Calculated properties

## trichromium silicide/silicon (001) metal-semiconductor junction, with Cl segregated at the interface
r2SCAN with HSE06 band edges results
remark: this method failed its lab check
n-type SBH: 0.57 eV
p-type SBH: 0.54 eV

## film of tetragonal tin (110) on trigonal hafnium disulfide (0001)
r2SCAN+rVV10 with HSE06 band edges results
remark: this method failed a lab check: a barrier's change between two metals on one substrate
n-type SBH: 0.27 eV
p-type SBH: 1.58 eV

## Ga(010) on BP(110) (zinc blende structure)
r2SCAN+rVV10 with HSE06 band edges results
n-type SBH: 1.42 eV

## film of A15 trichromium silicide (100) on cubic zinc diselenide (100)
r2SCAN+rVV10 with HSE06 band edges results
remark: this method failed a lab check: a barrier's change between two metals on one substrate
n-type SBH: 1.44 eV
p-type SBH: 0.22 eV

## Pm-3m PdCu3(111) on P63/m AcBr3(10-10)
r2SCAN+rVV10 with HSE06 band edges results
remark: this method failed a lab check: a barrier's change between two metals on one substrate
n-type SBH: 1.66 eV
p-type SBH: 3.26 eV

## TaRh3/SiGe (001) metal-semiconductor junction
r2SCAN with HSE06 band edges results
remark: this method failed its lab check
n-type SBH: 0.64 eV
p-type SBH: 0.39 eV

## rutile-structured silica (100)–palladium (001) interface
r2SCAN+rVV10 with HSE06 band edges results
n-type SBH: 2.60 eV
experiment: Pd on SiO2 (amorphous): Schottky barrier for electrons = 4.2 eV (film)

## dirhodium phosphide/InGaP2 (001) metal-semiconductor junction
r2SCAN with HSE06 band edges results
remark: this method failed its lab check
n-type SBH: 0.78 eV
p-type SBH: 0.95 eV